Crystal & Case & Theory & Remark & Result \\
\hline
short-circuited TiC(111)/wz-Al0.67Sc0.33N(0001)/TiC(111) heterostructure with each electrode terminated by its C plane & monodomain ordered-alloy slab of 8 cation planes, minority cations forming zigzag chains, NaCl-structure TiC strained to be commensurate with the slab & PBEsol on r2SCAN+rVV10 geometries & the same calculation in HSE06 missed its lab check; the electrode is strained by up to 7.1%; an electrode reconstructed; an interface reacted; a band edge is near the Fermi level in r2SCAN+rVV10, so carriers may spill into the film & Φn (P pointing away from the interface) 2.47 eV; electron barrier Φe at the interface with positive bound polarization charge 1.11 eV; hole Schottky barrier height with polarization pointing away from the interface -0.06 eV; depth of the valence-band maximum below the electrode Fermi level (P toward the interface) 1.30 eV \\
short-circuited NiSi2(111)/wz-AlN(0001)/NiSi2(111) heterostructure with each electrode terminated by its Si plane & t = 8 cation planes, NiSi2 (C1, fluorite) strained to film, abrupt, single-domain & PBEsol with a finer k-mesh on r2SCAN+rVV10 geometries & the same calculation in HSE06 missed its lab check; the electrode is strained by up to 5.8%; an electrode reconstructed & Φn (P pointing away from the interface) 1.49 eV; electron barrier Φe at the interface with positive bound polarization charge 2.35 eV; hole Schottky barrier height with polarization pointing away from the interface 2.75 eV; depth of the valence-band maximum below the electrode Fermi level (P toward the interface) 1.90 eV \\
short-circuited NiSi2(111)/wz-Al0.75Y0.25N(0001)/NiSi2(111) heterostructure with each electrode terminated by its Si plane & 8 cation planes thick, ordered alloy with zigzag chains of the rarer cation, fluorite-type NiSi2 strained to fit the film, abrupt single-domain model & HSE06 band edges on the r2SCAN+rVV10 line-up & this method missed its lab check & Φn (P pointing away from the interface) 1.65 eV; electron barrier Φe at the interface with positive bound polarization charge 1.29 eV; hole Schottky barrier height with polarization pointing away from the interface 2.37 eV; depth of the valence-band maximum below the electrode Fermi level (P toward the interface) 2.73 eV \\
FE HfO2(001) (Pca2_1) between Si-terminated WSi2(001) plates with no voltage across them & 8 cation planes thick, tetragonal WSi2 strained to fit the film, abrupt single-domain model, polarization counted from cubic fluorite & r2SCAN+rVV10 & the same calculation in HSE06 missed its lab check & Φn (P pointing away from the interface) 1.91 eV; electron barrier Φe at the interface with positive bound polarization charge 2.56 eV; hole Schottky barrier height with polarization pointing away from the interface 3.12 eV; depth of the valence-band maximum below the electrode Fermi level (P toward the interface) 2.46 eV \\
shorted FeCAP made of (001)-oriented Pca21 Hf0.5Zr0.5O2 and Mo(110) electrodes & thickness 10 cation planes, chemically ordered alloy, bcc-Mo strained in plane to the ferroelectric, atomically sharp interfaces, monodomain, polarization with respect to the cubic fluorite phase & RPBE on r2SCAN+rVV10 geometries & the same calculation in HSE06 missed its lab check & Φn (P pointing away from the interface) 1.45 eV; electron barrier Φe at the interface with positive bound polarization charge 1.27 eV; hole Schottky barrier height with polarization pointing away from the interface 2.69 eV; depth of the valence-band maximum below the electrode Fermi level (P toward the interface) 2.87 eV \\
BaTiO3(001) thin-film capacitor (polar tetragonal P4mm phase) with Ni-terminated NiAl(001) electrodes at zero bias (short circuit) & 17 cation layers, TiO2-terminated, CsCl-type NiAl strained to match the film, abrupt interfaces, single domain & r2SCAN+rVV10 & the same calculation in HSE06 missed its lab check; carriers spilled into the film in r2SCAN+rVV10, so barriers and fields reflect a pinned band edge, not the interface & Φn (P pointing away from the interface) 0.11 eV; electron barrier Φe at the interface with positive bound polarization charge -0.26 eV; hole Schottky barrier height with polarization pointing away from the interface 2.11 eV; depth of the valence-band maximum below the electrode Fermi level (P toward the interface) 2.48 eV \\
a shorted capacitor of tetragonal (P4mm) BaTiO3 (001) between IrO2-ended SrIrO3(001) electrodes & 17 cation planes thick, ending in BaO, cubic perovskite SrIrO3 strained to fit the film, abrupt single-domain model & r2SCAN+rVV10 & the same calculation in HSE06 missed its lab check; a band edge is near the Fermi level in r2SCAN+rVV10, so carriers may spill into the film & Φn (P pointing away from the interface) 0.98 eV; electron barrier Φe at the interface with positive bound polarization charge 0.19 eV; hole Schottky barrier height with polarization pointing away from the interface 1.22 eV; depth of the valence-band maximum below the electrode Fermi level (P toward the interface) 2.01 eV \\
a shorted capacitor of polar (Pca21) Hf0.5Zr0.5O2 (111) between Pd(111) electrodes & 6 cation planes thick, ordered alloy, fcc Pd strained to fit the film, abrupt single-domain model, polarization counted from cubic fluorite & TASK on r2SCAN+rVV10 geometries & the same calculation in HSE06 missed its lab check & Φn (P pointing away from the interface) 2.77 eV; electron barrier Φe at the interface with positive bound polarization charge 2.59 eV; hole Schottky barrier height with polarization pointing away from the interface 2.55 eV; depth of the valence-band maximum below the electrode Fermi level (P toward the interface) 2.73 eV \\
short-circuited VN(111)/ZrO2(001)/VN(111) capacitor with a polar Pca2_1 film and N-terminated electrodes & thickness: 8 cation planes, electrodes: VN (B1) strained to the film, model: abrupt single-domain, P reference: cubic fluorite & LDA on r2SCAN+rVV10 geometries & the same calculation in HSE06 missed its lab check; the electrode is strained by up to 5.0%; an electrode reconstructed & Φn (P pointing away from the interface) 1.77 eV; electron barrier Φe at the interface with positive bound polarization charge 2.21 eV; hole Schottky barrier height with polarization pointing away from the interface 2.07 eV; depth of the valence-band maximum below the electrode Fermi level (P toward the interface) 1.63 eV \\
shorted FeCAP made of (111)-oriented Pca21 Hf0.5Zr0.5O2 and Ru(0001) electrodes & single-domain ordered-alloy slab with 6 cation planes, hexagonal close-packed ruthenium strained to match it, abrupt contacts, P = 0 for cubic fluorite, oxygen excess of 1/4 per outermost cation at the top contact, P directed away from it & HSE06 band edges on the r2SCAN+rVV10 line-up & this method missed its lab check & Φn (P pointing away from the interface) 2.32 eV; electron barrier Φe at the interface with positive bound polarization charge 2.47 eV; hole Schottky barrier height with polarization pointing away from the interface 3.41 eV; depth of the valence-band maximum below the electrode Fermi level (P toward the interface) 3.27 eV \\
a shorted capacitor of polar (Pca21) ZrO2 (111) between Mo(111) electrodes & 6 cation planes thick, bcc Mo strained to fit the film, abrupt single-domain model, polarization counted from cubic fluorite & HSE06 band edges on the r2SCAN+rVV10 line-up & this method missed its lab check; the electrode is strained by up to 6.8% & Φn (P pointing away from the interface) 1.16 eV; electron barrier Φe at the interface with positive bound polarization charge 1.52 eV; hole Schottky barrier height with polarization pointing away from the interface 4.38 eV; depth of the valence-band maximum below the electrode Fermi level (P toward the interface) 4.03 eV \\
shorted PbZr0.5Ti0.5O3 FeCAP (P4mm phase, (001) orientation) with RuO2-terminated SrRuO3(001) on both sides & 17 cation planes thick, ending in PbO, ordered alloy, cubic perovskite SrRuO3 strained to fit the film, abrupt single-domain model & RPBE on r2SCAN+rVV10 geometries & the same calculation in HSE06 missed its lab check; sensitive to spin & Φn (P pointing away from the interface) 1.64 eV; electron barrier Φe at the interface with positive bound polarization charge 0.55 eV; hole Schottky barrier height with polarization pointing away from the interface 0.86 eV; depth of the valence-band maximum below the electrode Fermi level (P toward the interface) 1.95 eV \\
shorted BaTiO3 FeCAP (P4mm phase, (001) orientation) with SrO-terminated SrRuO3(001) on both sides & 17 cation planes thick, ending in TiO2, cubic perovskite SrRuO3 strained to fit the film, abrupt single-domain model, with Al in place of all the outermost cations at its top interface, polarized toward the top interface, reached by spontaneous reversal from the opposite polarity & LDA on r2SCAN+rVV10 geometries & the same calculation in HSE06 missed its lab check; sensitive to spin & Φn (P pointing away from the interface) 0.98 eV; electron barrier Φe at the interface with positive bound polarization charge 0.92 eV; hole Schottky barrier height with polarization pointing away from the interface 0.79 eV; depth of the valence-band maximum below the electrode Fermi level (P toward the interface) 0.86 eV \\
a shorted capacitor of tetragonal (P4mm) BaTiO3 (001) between Ir(001) electrodes & 16 cation planes thick, ending in TiO2 below and BaO above, fcc Ir strained to fit the film, abrupt single-domain model, polarized away from the top interface & RPBE on r2SCAN+rVV10 geometries & the same calculation in HSE06 missed its lab check; carriers spilled into the film in r2SCAN+rVV10, so barriers and fields reflect a pinned band edge, not the interface & Φn (P pointing away from the interface) -0.09 eV; electron barrier Φe at the interface with positive bound polarization charge -0.23 eV; hole Schottky barrier height with polarization pointing away from the interface 1.98 eV; depth of the valence-band maximum below the electrode Fermi level (P toward the interface) 2.13 eV \\
wurtzite Al0.67Sc0.33N(0001) thin-film capacitor with its top and bottom Pt(111) electrodes shorted together & 8 cation planes thick, ordered alloy with zigzag chains of the rarer cation, fcc Pt strained to fit the film, abrupt single-domain model, with 1/3 N removed for each outermost cation at its top interface, polarized away from the top interface & HSE06 band edges on the r2SCAN+rVV10 line-up & this method missed its lab check & Φn (P pointing away from the interface) 1.97 eV; electron barrier Φe at the interface with positive bound polarization charge 2.57 eV; hole Schottky barrier height with polarization pointing away from the interface 2.31 eV; depth of the valence-band maximum below the electrode Fermi level (P toward the interface) 1.71 eV \\
wurtzite Al0.75Sc0.25N(0001) thin-film capacitor with its top and bottom Ni(111) electrodes shorted together & single-domain film of 8 cation layers, minority cations ordered in zigzag chains, sharp interfaces, fcc Ni electrodes strained to the film lattice & RPBE on r2SCAN+rVV10 geometries & the same calculation in HSE06 missed its lab check & Φn (P pointing away from the interface) 1.85 eV; electron barrier Φe at the interface with positive bound polarization charge 2.14 eV; hole Schottky barrier height with polarization pointing away from the interface 1.90 eV; depth of the valence-band maximum below the electrode Fermi level (P toward the interface) 1.60 eV \\
a shorted capacitor of tetragonal (P4mm) KNbO3 (001) between Pd(001) electrodes & 16 cation planes thick, ending in NbO2 below and KO above, fcc Pd strained to fit the film, abrupt single-domain model, polarized toward the top interface, reached by spontaneous reversal from the opposite polarity & r2SCAN+rVV10 & the same calculation in HSE06 missed its lab check; carriers spilled into the film in r2SCAN+rVV10, so barriers and fields reflect a pinned band edge, not the interface & Φn (P pointing away from the interface) 0.00 eV; electron barrier Φe at the interface with positive bound polarization charge 0.49 eV; hole Schottky barrier height with polarization pointing away from the interface 1.99 eV; depth of the valence-band maximum below the electrode Fermi level (P toward the interface) 1.50 eV \\
polar o-phase (Pca21) Hf0.5Zr0.5O2 (111) layer between two grounded Ni (111) contacts & tFE = 6 cation layers, ordered alloy, Ni (FCC) strained to match the FE, single domain, abrupt metal/FE interfaces, P = 0 for cubic fluorite & r2SCAN+rVV10 & the same calculation in HSE06 missed its lab check & Φn (P pointing away from the interface) 1.56 eV; electron barrier Φe at the interface with positive bound polarization charge 1.66 eV; hole Schottky barrier height with polarization pointing away from the interface 3.03 eV; depth of the valence-band maximum below the electrode Fermi level (P toward the interface) 2.93 eV \\
shorted PbTiO3 FeCAP (P4mm phase, (001) orientation) with RuO2-terminated SrRuO3(001) on both sides & PbO-terminated film of 13 cation planes, cubic perovskite SrRuO3 electrodes coherently strained to the film, sharp interfaces, monodomain & PBEsol with a finer k-mesh on r2SCAN+rVV10 geometries & the same calculation in HSE06 missed its lab check; a band edge is near the Fermi level in r2SCAN+rVV10, so carriers may spill into the film & Φn (P pointing away from the interface) 0.92 eV; electron barrier Φe at the interface with positive bound polarization charge -0.01 eV; hole Schottky barrier height with polarization pointing away from the interface 0.69 eV; depth of the valence-band maximum below the electrode Fermi level (P toward the interface) 1.62 eV \\
tetragonal (P4mm) KNbO3(001) sandwiched between short-circuited Ir(001) electrodes & 17 cation planes thick, ending in KO, fcc Ir strained to fit the film, abrupt single-domain model & r2SCAN+rVV10 & the same calculation in HSE06 missed its lab check; carriers spilled into the film in r2SCAN+rVV10, so barriers and fields reflect a pinned band edge, not the interface & Φn (P pointing away from the interface) 0.54 eV; electron barrier Φe at the interface with positive bound polarization charge -0.02 eV; hole Schottky barrier height with polarization pointing away from the interface 1.44 eV; depth of the valence-band maximum below the electrode Fermi level (P toward the interface) 2.00 eV \\
w-AlN(0001) capacitor with SrO-terminated SrRuO3(001) electrodes under short-circuit boundary conditions & abrupt single-domain model, 8 cation planes across the film, cubic perovskite SrRuO3 lattice-matched to the film by strain & PBEsol on r2SCAN+rVV10 geometries & the same calculation in HSE06 missed its lab check; an electrode reconstructed; carriers spilled into the film in r2SCAN+rVV10, so barriers and fields reflect a pinned band edge, not the interface & Φn (P pointing away from the interface) 4.38 eV; electron barrier Φe at the interface with positive bound polarization charge -0.12 eV; hole Schottky barrier height with polarization pointing away from the interface -0.36 eV; depth of the valence-band maximum below the electrode Fermi level (P toward the interface) 4.14 eV \\
a shorted capacitor of polar (Pca21) HfO2 (001) between Si-ended CoSi2(001) electrodes & 8 cation planes thick, fluorite-type CoSi2 strained to fit the film, abrupt single-domain model, polarization counted from cubic fluorite & r2SCAN+rVV10 & the same calculation in HSE06 missed its lab check; the electrode is strained by up to 5.6% & Φn (P pointing away from the interface) 1.88 eV; electron barrier Φe at the interface with positive bound polarization charge 1.78 eV; hole Schottky barrier height with polarization pointing away from the interface 3.06 eV; depth of the valence-band maximum below the electrode Fermi level (P toward the interface) 3.16 eV \\
tetragonal (P4mm) PbTiO3(001) sandwiched between short-circuited Pt(001) electrodes & 21 cation planes thick, ending in PbO, fcc Pt strained to fit the film, abrupt single-domain model & PBEsol with a finer k-mesh on r2SCAN+rVV10 geometries & the same calculation in HSE06 missed its lab check & Φn (P pointing away from the interface) 1.09 eV; electron barrier Φe at the interface with positive bound polarization charge 0.77 eV; hole Schottky barrier height with polarization pointing away from the interface 0.60 eV; depth of the valence-band maximum below the electrode Fermi level (P toward the interface) 0.92 eV \\
short-circuited HfN(111)/wz-AlN(0001)/HfN(111) heterostructure with each electrode terminated by its Hf plane & 8 cation layers thick, rock-salt HfN strained to match the film, abrupt interfaces, single domain & RPBE on r2SCAN+rVV10 geometries & the same calculation in HSE06 missed its lab check & Φn (P pointing away from the interface) 0.41 eV; electron barrier Φe at the interface with positive bound polarization charge 1.97 eV; hole Schottky barrier height with polarization pointing away from the interface 3.96 eV; depth of the valence-band maximum below the electrode Fermi level (P toward the interface) 2.41 eV \\
wurtzite Al0.67Sc0.33N(0001) thin-film capacitor with its top and bottom Al(111) electrodes shorted together & single-domain film of 16 cation layers, minority cations ordered in zigzag chains, sharp interfaces, fcc Al electrodes strained to the film lattice & PBEsol with a finer k-mesh on r2SCAN+rVV10 geometries & the same calculation in HSE06 missed its lab check; an electrode reconstructed & Φn (P pointing away from the interface) 0.65 eV; electron barrier Φe at the interface with positive bound polarization charge 0.83 eV; hole Schottky barrier height with polarization pointing away from the interface 2.18 eV; depth of the valence-band maximum below the electrode Fermi level (P toward the interface) 1.99 eV \\
a shorted capacitor of polar (Pca21) Hf0.5Zr0.5O2 (001) between VN(110) electrodes & 8 cation planes thick, ordered alloy, rock-salt VN strained to fit the film, single domain, polarization counted from cubic fluorite & HSE06 band edges on the r2SCAN+rVV10 line-up & this method missed its lab check; the electrode is strained by up to 6.4%; an electrode reconstructed; an interface reacted & Φn (P pointing away from the interface) 2.34 eV; electron barrier Φe at the interface with positive bound polarization charge 2.01 eV; hole Schottky barrier height with polarization pointing away from the interface 3.44 eV; depth of the valence-band maximum below the electrode Fermi level (P toward the interface) 3.77 eV \\
short-circuited NbN(111)/HfO2(001)/NbN(111) capacitor with a polar Pca2_1 film and Nb-terminated electrodes & thickness: 8 cation planes, electrodes: NbN (B1) strained to the film, model: abrupt single-domain, P reference: cubic fluorite & RPBE on r2SCAN+rVV10 geometries & the same calculation in HSE06 missed its lab check & Φn (P pointing away from the interface) 1.29 eV; electron barrier Φe at the interface with positive bound polarization charge 1.91 eV; hole Schottky barrier height with polarization pointing away from the interface 3.32 eV; depth of the valence-band maximum below the electrode Fermi level (P toward the interface) 2.70 eV \\
TiN(110)/Pca2_1-Hf0.5Zr0.5O2(001)/TiN(110) heterostructure under short-circuit boundary conditions & NaCl-type TiN strained onto a cation-ordered film of 8 cation planes, sharp-interface monodomain model, polarization relative to the cubic CaF₂-type structure & RPBE on r2SCAN+rVV10 geometries & the same calculation in HSE06 missed its lab check & Φn (P pointing away from the interface) 1.70 eV; electron barrier Φe at the interface with positive bound polarization charge 0.66 eV; hole Schottky barrier height with polarization pointing away from the interface 2.42 eV; depth of the valence-band maximum below the electrode Fermi level (P toward the interface) 3.46 eV \\
shorted FeCAP made of (001)-oriented Pca21 ZrO2 and Al(111) electrodes & monodomain ferroelectric 8 cation layers thick, fcc Al strained to be commensurate with it, sharp interfaces, zero of polarization at cubic fluorite & RPBE on r2SCAN+rVV10 geometries & the same calculation in HSE06 missed its lab check; the electrode is strained by up to 6.5% & Φn (P pointing away from the interface) 1.22 eV; electron barrier Φe at the interface with positive bound polarization charge 1.29 eV; hole Schottky barrier height with polarization pointing away from the interface 2.70 eV; depth of the valence-band maximum below the electrode Fermi level (P toward the interface) 2.62 eV \\
monoclinic P21/c HfO2 (001) film sandwiched between short-circuited W(110) electrodes & 8 cation planes thick, clamped to the polar phase's lattice, twofold axis a along the polar phase's long axis, bcc W strained to fit the film, abrupt single-domain model & HSE06 band edges on the r2SCAN+rVV10 line-up & this method missed its lab check & electron injection barrier (average of top and bottom contacts) 1.75 eV; hole Schottky barrier φp (top and bottom interface average) 3.98 eV \\
short-circuited IrO2(100)/wz-AlN(0001)/IrO2(100) heterostructure with each electrode terminated by its O plane & 8-cation-layer single-domain film, rutile-type IrO2 coherently strained to it & spin-polarized r2SCAN+rVV10 on geometries relaxed without spin & the same calculation in HSE06 missed its lab check; an electrode reconstructed; an interface reacted & Φn (P pointing away from the interface) 3.60 eV; electron barrier Φe at the interface with positive bound polarization charge 3.29 eV; hole Schottky barrier height with polarization pointing away from the interface 1.32 eV; depth of the valence-band maximum below the electrode Fermi level (P toward the interface) 1.63 eV \\
short-circuited Hf/wz-Al0.67Sc0.33N/Hf heterostructure with all layers (0001)-oriented & single-domain film 8 cation planes thick, less abundant cation ordered in zigzag chains, hexagonal close-packed hafnium strained to match the film & PBEsol on r2SCAN+rVV10 geometries & the same calculation in HSE06 missed its lab check; an interface reacted; a band edge is near the Fermi level in r2SCAN+rVV10, so carriers may spill into the film & Φn (P pointing away from the interface) -0.02 eV; electron barrier Φe at the interface with positive bound polarization charge 0.65 eV; hole Schottky barrier height with polarization pointing away from the interface 2.73 eV; depth of the valence-band maximum below the electrode Fermi level (P toward the interface) 2.05 eV \\